Calculated properties

PbThF6 (P-6m2); r2SCAN+rVV10; D_calc 8.21 g/cc; energy relative to competing phases 36 meV/atom; E_coh 5.58 eV/atom
perovskite-type BCeRh3; DFT (r2SCAN); D_calc 10.24 g/cc; energy relative to competing phases -1 meV/atom; E_coh 6.09 eV/atom; DOS(E_F) 0.81 per eV per atom
YRhGa (Pnma); DFT (PBE); D_calc 7.55 g/cc; energy relative to competing phases -64 meV/atom; E_coh 5.06 eV/atom; DOS(E_F) 0.62 per eV per atom
K3O4V (Pnma), without spin polarization; DFT (r2SCAN); D_calc 2.78 g/cc; E_coh 4.69 eV/atom
GaTi4VO12 (P1); r2SCAN+rVV10; D_calc 4.52 g/cc; E_coh 6.45 eV/atom
Ho2Ni2In (Cmmm); DFT (r2SCAN); D_calc 9.40 g/cc; energy relative to competing phases -36 meV/atom; DOS(E_F) 0.51 per eV per atom
ClMnO (P2_1/m); r2SCAN+rVV10; D_calc 3.58 g/cc; energy relative to competing phases 52 meV/atom; E_coh 4.36 eV/atom
AuRbS (Cmcm); r2SCAN+rVV10; D_calc 6.04 g/cc; energy relative to competing phases -29 meV/atom; E_coh 3.43 eV/atom
CuN3 (Cmcm); r2SCAN+rVV10; D_calc 3.75 g/cc; energy relative to competing phases 538 meV/atom; E_coh 4.13 eV/atom; vs measured: CuN3 (tetragonal, I41/a): density 3.26 g/cm³ (298 K)
KO5TeV (P2_1/c), without spin polarization; DFT (r2SCAN); D_calc 3.49 g/cc; E_coh 4.71 eV/atom
orthorhombic BeN2Si; r2SCAN+rVV10; D_calc 3.25 g/cc; energy relative to competing phases -150 meV/atom; E_coh 6.03 eV/atom; vs measured: density 3.24 g/cm³ (298 K, X-ray)
La2Ir3Ga (R-3m); DFT (r2SCAN); D_calc 13.36 g/cc; energy relative to competing phases 14 meV/atom; E_coh 6.15 eV/atom; DOS(E_F) 0.39 per eV per atom
LiO6SbTe (P312); optB86b-vdW; D_calc 5.02 g/cc
BaClO2Sb (P4/nmm); r2SCAN+rVV10; D_calc 5.49 g/cc; energy relative to competing phases 168 meV/atom; E_coh 4.63 eV/atom
scheelite GeHfO4; r2SCAN+rVV10; D_calc 8.50 g/cc; energy relative to competing phases -20 meV/atom; E_coh 6.59 eV/atom
BMg3N3 (P6_3/mmc); DFT (r2SCAN); D_calc 2.41 g/cc; energy relative to competing phases 16 meV/atom; E_coh 4.71 eV/atom; vs measured: density 2.39 g/cm³ (hexagonal, Mg3BN3(I), low-pressure phase)
BeNiF6 (P-1); r2SCAN+rVV10; D_calc 3.64 g/cc; energy relative to competing phases 21 meV/atom; E_coh 4.07 eV/atom
HgNi2S2 (I4/mmm); DFT (PBE); D_calc 5.51 g/cc; energy relative to competing phases 77 meV/atom; E_coh 3.39 eV/atom; DOS(E_F) 0.88 per eV per atom
ILaSi (P-3m1); vdW-DF3-opt2; D_calc 5.43 g/cc; DOS(E_F) 0.33 per eV per atom
Cu4Br3Cl (P-43m); r2SCAN+rVV10; D_calc 5.16 g/cc; energy relative to competing phases 55 meV/atom; E_coh 3.15 eV/atom
BLaPd3 (Pm-3m); r2SCAN+rVV10; D_calc 9.31 g/cc; energy relative to competing phases 177 meV/atom; E_coh 5.33 eV/atom; DOS(E_F) 0.80 per eV per atom
FNZr (R-3m); r2SCAN+D4; D_calc 5.87 g/cc; energy relative to competing phases 36 meV/atom
F6PbSn (R-3); DFT (r2SCAN); D_calc 6.78 g/cc; E_coh 4.10 eV/atom
CaBe2Ge2-type As2NdNi2; DFT (r2SCAN); D_calc 8.28 g/cc; energy relative to competing phases -13 meV/atom; DOS(E_F) 0.35 per eV per atom